DFT results

[GGA-PBEsol] ordered PdGe₀.₅Si₀.₅(110) slab in P4mm, film 19.3 angstroms in thickness: specific surface energy = 0.8 J m-2
[HSE] SnCuPd(001) slab in I4/mmm, film 6.8 angstroms in thickness (remark: doubtful: it includes the strain energy of another functional's geometry): specific surface energy = 0.8 J m-2
[PET-OMat-S (machine-learned potential)] Al₃Zn(110) slab in P4/mmm, film 6.0 angstroms in thickness: specific surface energy = 0.9 J m-2
[GGA-PBEsol] GaZn₂CaSi(100) slab in I-4m2, film 8.0 angstroms in thickness: specific surface energy = 0.9 J m-2
[DFT-LDA] ordered In₀.₅Al₀.₅Se(001) slab in C2/c, film 7.4 angstroms in thickness (remark: doubtful: it includes the strain energy of another functional's geometry): specific surface energy = 0.6 J m-2
[r²SCAN] Mo₅Sc(100) slab in C2/m, film 19.1 angstroms in thickness: specific surface energy = 3.1 J m-2
[HSE] SnCuScS₃(110) slab in Cmc2₁, film 10.8 angstroms in thickness: specific surface energy = 0.4 J m-2
[GGA-PBEsol] Cu₂ZrSi₂(100) slab in I4/mmm, film 7.4 angstroms in thickness: specific surface energy = 2.0 J m-2
[r²SCAN+SOC] Ti2MoAl3 in Cmmm, (100) surface, 4.1 Å film (remark: doubtful: it includes the strain energy of another functional's geometry): specific surface energy = 1.8 J m-2
[r²SCAN] AuSb(110) slab in Fm-3m, film 4.0 angstroms in thickness: specific surface energy = 0.7 J m-2
[r²SCAN] IrLaSbO₆(11-20) slab in P312, film 10.6 angstroms in thickness: specific surface energy = 1.3 J m-2
[SevenNet-l3i5 (machine-learned potential)] In₂CuSe₃Cl(010) slab in Cm, film 10.2 angstroms in thickness: specific surface energy = 0.3 J m-2
[r²SCAN+rVV10] Y3Sn7 in Cmmm, (100) surface, 4.4 Å film: specific surface energy = 0.9 J m-2
[r²SCAN-L] Zn₂HgTe₃(010) slab in Cc, film 19.8 angstroms in thickness (remark: doubtful: it includes the strain energy of another functional's geometry): specific surface energy = 0.2 J m-2
[r²SCAN+D3(BJ)-ATM] AgRuO₄(010) slab in P-1, film 14.4 angstroms in thickness (remark: doubtful: it includes the strain energy of another functional's geometry): specific surface energy = 0.5 J m-2
[r²SCAN+D3(BJ)-ATM] Hf₃Si(110) slab in I-4, film 7.6 angstroms in thickness: specific surface energy = 2.2 J m-2
[SG4] ThCuAsO in P4/nmm, (100) surface, 3.9 Å film: specific surface energy = 1.3 J m-2
[GGA-PBEsol] Sn₂Ag₈Mg(110) slab in C2/m, film 3.9 angstroms in thickness: specific surface energy = 1.0 J m-2
[HSE] CuPd₃Pt₂(101) slab in P4/mmm, film 10.7 angstroms in thickness (remark: doubtful: it includes the strain energy of another functional's geometry): specific surface energy = 1.6 J m-2
[HSE] Pd₅Pt(11-20) slab in P-6m2, film 6.8 angstroms in thickness (remark: doubtful: it includes the strain energy of another functional's geometry): specific surface energy = 1.6 J m-2
[r²SCAN+SOC] Mo₄TaTi(010) slab in Cmmm, film 14.3 angstroms in thickness (remark: doubtful: it includes the strain energy of another functional's geometry): specific surface energy = 4.0 J m-2
[DFT-LDA] PdBaGeSi₂(100) slab in I4mm, film 4.4 angstroms in thickness (remark: doubtful: it includes the strain energy of another functional's geometry): specific surface energy = 1.0 J m-2
[r²SCAN] PtIrW₂(110) slab in P4/mmm, film 7.7 angstroms in thickness: specific surface energy = 3.2 J m-2
[GGA-PBEsol] Ga₃Ni₄Mg(10-10) slab in R-3m, film 4.7 angstroms in thickness (remark: doubtful: the cells may differ in a second way, such as a distortion that only some of them made, so their differences needn't come from the stated change): specific surface energy = 1.4 J m-2
[r²SCAN] BaCaAs2 in P-6m2, (11-20) surface, 9.4 Å film: specific surface energy = 0.8 J m-2
[SevenNet-l3i5 (machine-learned potential)] Au₇Pd₄(100) slab in P-1, film 9.6 angstroms in thickness: specific surface energy = 1.2 J m-2
[optB88-vdW] Ni₄CaSb₂(100) slab in P4₂/mnm, film 11.3 angstroms in thickness (remark: doubtful: it includes the strain energy of another functional's geometry): specific surface energy = 1.2 J m-2
[GGA-PBEsol] CuMn₄O₈(100) slab in C2/m, film 11.3 angstroms in thickness: specific surface energy = 1.2 J m-2
[r²SCAN] InBP₂(11-20) slab in R3m, film 5.4 angstroms in thickness: specific surface energy = 0.3 J m-2
[GGA-PBEsol] Ru₆Ti₅As(001) slab in Immm, film 19.3 angstroms in thickness: specific surface energy = 2.9 J m-2
[HSE] Ga3AlP3Sb in R3m, (11-20) surface, 9.9 Å film: specific surface energy = 0.6 J m-2
[GGA-PBEsol] ordered LaP₀.₂Sb₀.₈(100) slab in I4/mmm, film 9.0 angstroms in thickness: specific surface energy = 1.0 J m-2